With HSE06, we obtain for Ru_i in wurtzite GaN (P63mc, #186) (charge +1, spin 1/2, about Cs symmetry) (remark: this charge is never the stable one) a net spin on all the Ga atoms of 0.04 electrons, a net spin on all the N atoms of 0.22 electrons and a net spin on all the Ru atoms of 0.74 electrons.